Computed values

When [Bi(NH₂OH)(H₂O)₇]³⁺ in aqueous solution (dodecahedral, singlet, ligand bound by 1 O on N, protonated at amine N; ligand, in any protonation state: hydroxylamine) is calculated with ωB97M-V/SMD//B3LYP-D4 with no outer waters, the Wiberg bond order from Bi to the ligand's O on N is 0.43, the WBI_min(Bi–OH2) is 0.17 and the maximum Bi–OH₂ Wiberg bond index is 0.24.